Computed values

crystal; case; method; remark; result
SiHCl3 on pristine TiN(111) with an outermost Ti layer; molecular adsorption, coverage 1.08 nm⁻²; rev-vdW-DF2; at best metastable, as a reacted form is lower in r2SCAN+rVV10; shortest bond from adsorbate Cl to surface Ti 2.56 angstrom
bare rutile TiO2(110); ordered monolayer of the alcohol C12H26O (R-OH → RO* + H*, R = dodecyl, H* on a surface anion), 5.23 molecules per nm², 2 per cell; r2SCAN+rVV10 on rev-vdW-DF2 geometries; "this kind of calculation missed its lab check; sensitive to the slab's thickness; such changes were mostly too negative; not every molecule is bonded to the surface; protons moved, so the layer isn't quite the equation's product"; coating-induced work function change Δφ from the vacuum level shift under flat-band conditions -1.65 eV
Si(111):OH (1 ML OH on the top Si atoms) after substitution of 7.8 OH nm⁻² by Cl; lateral cell area of 1.15 nm²; r2SCAN+rVV10; from a provisional projection; "Cl-Si ICOHP (avg.), added Cl attached to 1 Si -7.13 eV; ⟨ICOBI⟩(Cl–Si), added Cl, CN_Si = 1 0.91"
free-standing ZrO2 slab (parent phase: tetragonal P42/nmc, orientation: (001), cation layers: 4); indexed with a = 3.6 Å, b = 3.6 Å, c = 5.2 Å, coverage of 2 H2O per 26 Å² on each surface; HSE06 on r2SCAN+rVV10 geometries; "not checked against measurements; it may have no barrier to the lower form; only metastable"; E_form from bulk monoclinic P21/c and free molecular H2O at 0 K 164.8 meV per cation